Computed values

Calculations on a substitutional aluminum impurity at the nickel site (AlNi) in monoclinic CaNi$_4$Ga$_8$ (space group C2/m) (site fraction 1/8) with r²SCAN+rVV10 (remark: doubtful: it includes the strain energy of another functional's geometry) yield a substitutional energy of 1.00 eV.
Calculations on a substitutional lanthanum impurity at the barium site (LaBa) in orthorhombic BaMgTe$_2$O$_7$ (space group Ama2) (site fraction 1/4) with DFT-r2SCAN (remark: doubtful: a missing or small moment may come from starting with too little spin, or none) yield a substitutional energy of -0.58 eV.